Computed values

## Pb2AgAu2Ni3 in Amm2
MS-B86bl results
density of states within about 0.2 eV of the Fermi level: 0.692 states/eV per atom

## V2HfSSe5 in P3m1, using the HfZr2SSe5 cell parameters
TASK results
density of states within about 0.2 eV of the Fermi level: 0.659 states/eV per atom
spin polarisation near the Fermi level: 81.35 %
largest spin moment on one atom: 1.907 μB

## Mn2CoGe in P4/mmm, +3% biaxial strain in the (001) plane
rVV10 results
density of states within about 0.2 eV of the Fermi level: 0.875 states/eV per atom
mean Fermi velocity: 2.015 10⁵ m/s
spin polarisation near the Fermi level: -23.28 %
largest spin moment on one atom: 2.295 μB
magnetocrystalline anisotropy (positive for an easy axis): 0.072 meV/atom
magnetocrystalline anisotropy per volume (positive for an easy axis): 0.919 MJ/m³

## Al3Ru2Mn in P4/mmm, using the MnFe2Al3 cell parameters
r²SCAN results
remark: doubtful: a control may not isolate what it is meant to, or may not be quite as described
density of states within about 0.2 eV of the Fermi level: 0.439 states/eV per atom
spin polarisation near the Fermi level: -20.91 %
largest spin moment on one atom: 2.931 μB
orbital moment of the most magnetic element: 0.024 μB